Calculated properties

Tl2Nb3Br9 (space group C2/m), absolute temperature 600 K by r²SCAN+rVV10 -> frequency at which the normalised accumulated lattice thermal conductivity reaches 50% 16 cm^-1, frequency at which the normalised accumulated lattice thermal conductivity reaches 90% 41 cm^-1